crystal	space group	case	functional	work function [eV]
hexagonal Mg3Ir2RhIn3	P-62m	(10-10) facet, 19.9 Å slab	HISS	4.14
tetragonal Ti4GeSi	P4/mcc	(101) facet, 5.8 Å slab	r2SCAN+SOC	3.62
tetragonal TaNb2O6	P42/mnm	(001) facet, 8.7 Å slab	optB88-vdW	3.47
tetragonal ScNiAlN	P4/nmm	(100) facet, 5.0 Å slab	PBEsol	3.73